Formula, Theory, Remark, Result
V on 1L 1T-ZrS2 (one adsorbed atom), r²SCAN+rVV10, this method missed its lab check on barriers; may depend on the cell and k-mesh, activation energy for adatom hopping along the easiest direction 0.838 eV
single Mo atom adsorbed on a pseudomorphic Cu bilayer on Ir(111), RPBE, "not checked against measurements; the adatom is metastable, as it's lower once it enters or rearranges the surface; functionals disagree on its spin; the added element's arrangement is assumed", activation energy for adatom hopping along the easiest direction 0.005 eV
"In single adatom on anatase TiO2 (101), no adsorbates", r²SCAN+rVV10, this method missed its lab check on barriers; the search for paths was incomplete; a saddle lies slightly off the traced path, "activation energy for adatom hopping along the easiest direction 0.464 eV; surface migration energy by the hopping mechanism, second easiest direction 0.944 eV"
single Rh adatom on monolayer WS2, r²SCAN+rVV10, this method missed its lab check on barriers, activation energy for adatom hopping along the easiest direction 0.769 eV
single cobalt adatom on Mo(110) whose surface layer is a quarter Pd, r²SCAN+rVV10, not checked against measurements; functionals disagree on its spin; the added element's arrangement is assumed, "activation energy for adatom hopping along the easiest direction 0.595 eV; adatom–surface atom exchange barrier, Eex 0.733 eV"
In adatom on Mg(0001), RPBE, the same calculation in r2SCAN+rVV10 missed its lab check on barriers, activation energy for adatom hopping along the easiest direction 0.007 eV
"a single Os adatom on bare θ-TaN(0001), ending in Ta", rev-vdW-DF2, the same calculation in r2SCAN+rVV10 missed its lab check on barriers, activation energy for adatom hopping along the easiest direction 0.512 eV
Cl adatom on Au(100), PBEsol, the same calculation in r2SCAN+rVV10 missed its lab check on barriers, activation energy for adatom hopping along the easiest direction 0.147 eV